Simulation summary

[r2SCAN meta-GGA] CaGa2Si2As2 [R-3m], temperature: 300: lattice thermal conductivity along c at 300 K by the Boltzmann equation in r2SCAN = 9.69 W/(m K)
[r2SCAN meta-GGA] SrBi4Si3O13 [P6_3], temperature: 300: lattice thermal conductivity along c at 300 K by the Boltzmann equation in r2SCAN = 0.81 W/(m K)
[r2SCAN meta-GGA] Cd4SeS3 [I-42m], temperature: 300, grain: 50: lattice thermal conductivity along c at 300 K by the Boltzmann equation in r2SCAN = 8.58 W/(m K), share of the lattice thermal conductivity in r2SCAN at 300 K that is left in grains of 50 nm = 30 %
[r2SCAN meta-GGA] Cu2ZnTiTe4 [P3_1], temperature: 300: lattice thermal conductivity along c at 300 K by the Boltzmann equation in r2SCAN = 4.29 W/(m K)
[r2SCAN+rVV10] BeSiS3 [P4_2/mnm], temperature: 300: lattice thermal conductivity along c at 300 K by the Boltzmann equation in r2SCAN = 21.20 W/(m K)
[r2SCAN meta-GGA] LaSbSiO6 [P312], temperature: 300: lattice thermal conductivity along c at 300 K by the Boltzmann equation in r2SCAN = 7.40 W/(m K)
[r2SCAN meta-GGA] beta-GaN, temperature: 300: lattice thermal conductivity along c at 300 K by the Boltzmann equation in r2SCAN = 224.03 W/(m K); vs expt.: GaN (P63mc): thermal conductivity = 200 W/(m K) (along c)
[r2SCAN meta-GGA] LaLu3Te6 [C2/m], temperature: 300: lattice thermal conductivity along c at 300 K by the Boltzmann equation in r2SCAN = 1.98 W/(m K)
[r2SCAN meta-GGA] LiBC [P6_3/mmc], temperature: 300: lattice thermal conductivity along c at 300 K by the Boltzmann equation in r2SCAN = 27.18 W/(m K), rise in the lattice thermal conductivity in r2SCAN at 300 K with one isotope of each element = 13.5 %
[r2SCAN meta-GGA] AlSbO4 [I4_1md], temperature: 300: lattice thermal conductivity along c at 300 K by the Boltzmann equation in r2SCAN = 31.66 W/(m K)
[r2SCAN meta-GGA] GaAl4As5 [R3m], temperature: 300: lattice thermal conductivity along c at 300 K by the Boltzmann equation in r2SCAN = 28.64 W/(m K)
[r2SCAN meta-GGA] CoAl(BO3)2 [P21/c], temperature: 300, grain: 20: lattice thermal conductivity along c at 300 K by the Boltzmann equation in r2SCAN = 43.10 W/(m K)
[r2SCAN meta-GGA] CeThO4 [R-3m], temperature: 300: lattice thermal conductivity along c at 300 K by the Boltzmann equation in r2SCAN = 9.35 W/(m K)
[r2SCAN+rVV10] Ru2ZrGe [Fm-3m], temperature: 300: lattice thermal conductivity along c at 300 K by the Boltzmann equation in r2SCAN = 19.62 W/(m K), rise in the lattice thermal conductivity in r2SCAN with dispersion forces at 300 K with one isotope of each element = 25.9 %
[r2SCAN meta-GGA] AlAsO4 [I41md], temperature: 300, grain: 20: lattice thermal conductivity along c at 300 K by the Boltzmann equation in r2SCAN = 31.32 W/(m K)
[r2SCAN+rVV10] Si2TeS [P2_1], temperature: 300: lattice thermal conductivity along c at 300 K by the Boltzmann equation in r2SCAN = 1.62 W/(m K)
[r2SCAN meta-GGA] Pt6AsS11 [P2/m], temperature: 300: lattice thermal conductivity along c at 300 K by the Boltzmann equation in r2SCAN = 6.23 W/(m K)
[r2SCAN meta-GGA] CuHg2GaS4 [I-42m], temperature: 300: lattice thermal conductivity along c at 300 K by the Boltzmann equation in r2SCAN = 0.66 W/(m K)
[r2SCAN meta-GGA] MgBe13Te14 [P3], temperature: 300: lattice thermal conductivity along c at 300 K by the Boltzmann equation in r2SCAN = 31.26 W/(m K)
[r2SCAN meta-GGA] AlN [Fm-3m], temperature: 300, grain: 20: lattice thermal conductivity along c at 300 K by the Boltzmann equation in r2SCAN = 75.25 W/(m K); vs expt.: AlN (phase not stated): thermal conductivity = 254 W/(m K) (ceramic, 293 K, sintered with Y2O3 24 h at 1900 C, no grain boundary phase left, 0.04 wt% O, laser flash)